Calculated properties

Compound  Symmetry  Theory  Remark  Highest Γ-point phonon frequency [cm-1]
monoclinic Pt5Ni4  C2/m  PET-OMat-S (machine-learned potential)  without LO-TO splitting  209
trigonal TaNbCN  P3m1  MACE-MPA-0 (machine-learned potential)  without LO-TO splitting  481
tetragonal Ni7Ge2Si  I4/mmm  DFT (PBEsol)  without LO-TO splitting  337
orthorhombic Ti3W4  Fmm2  PET-OMat-S (machine-learned potential)  without LO-TO splitting  225
rhombohedral SrCa2Zn2Si2  R-3m  MACE-MPA-0 (machine-learned potential)  without LO-TO splitting  271
tetragonal Ti4WGe3  I4/mcm  DFT (PBEsol)  without LO-TO splitting  320
Sr2SbBr  I41/amd  PET-MAD-S 1.6 (machine-learned potential)  without LO-TO splitting  148
Sr4Ca3Au2  C2/m  DFT (PBEsol)  without LO-TO splitting  178
CaMgAuAl  C2/m  MACE-MPA-0 (machine-learned potential)  without LO-TO splitting  244
monoclinic ordered Sn0.5Ge0.25Si0.25  P21/m  SevenNet-0+D3(BJ) (machine-learned potential)  without LO-TO splitting  335
tetragonal Ti3TaMn2  P4/mmm  DFT (PBEsol)  without LO-TO splitting  326
tetragonal Cs4TeHI  I4mm  DFT (PBEsol)  without LO-TO splitting  613
orthorhombic Sr2PdAuIn4  Amm2  DFT (PBEsol)  without LO-TO splitting  154
GaAl4P2Sb3  Cm  SevenNet-l3i5 (machine-learned potential)  without LO-TO splitting  366
cubic TiNb3  Fm-3m  MACE-MPA-0 (machine-learned potential)  without LO-TO splitting  210
monoclinic RbGeF2Cl  P21/m  DFT (PBEsol)  without LO-TO splitting  532
tetragonal LaRuIrB2  I-4m2  DFT (PBEsol)  without LO-TO splitting  596
tetragonal Pd3ZnIn2  P4/mmm  DFT (PBEsol)  without LO-TO splitting  173
Mg4Ga2N  I41/amd  DFT (PBEsol)  without LO-TO splitting  532
InAl2As3  Pmn21  DFT (PBEsol)  without LO-TO splitting  364
monoclinic Ti2TaAl9  C2/m  EAM (force field)  without LO-TO splitting  293
tetragonal TaCo2Ni  I-4m2  DFT (PBEsol)  without LO-TO splitting  255
RhPd4Ni4  I4/mmm  r2SCAN meta-GGA  without LO-TO splitting  241
monoclinic InGa2BAs4  Cm  DFT (PBEsol)  without LO-TO splitting  599
monoclinic Pd6ZnIn5  C2/m  DFT (PBEsol)  doubtful: it relaxed to a cell whose proportions differ from the given one's by over 8%; without LO-TO splitting  181
monoclinic Sc2MnC2  C2/m  DFT (PBEsol)  without LO-TO splitting  767
tetragonal Sr4PbS5  I4/mmm  PET-MAD-S 1.6 (machine-learned potential)  without LO-TO splitting  264
trigonal Y2RhZn6  P-3m1  DFT (PBEsol)  without LO-TO splitting  240
rhombohedral MnFe2Ni  R-3m  DFT (PBEsol)  doubtful; without LO-TO splitting  272
rhombohedral InBi2Te4  R-3m  rVV10  without LO-TO splitting  127
tetragonal W3B2  P4/mbm  DFT (PBEsol)  without LO-TO splitting  590
CdAlSbS  R3m  DFT (PBEsol)  without LO-TO splitting  403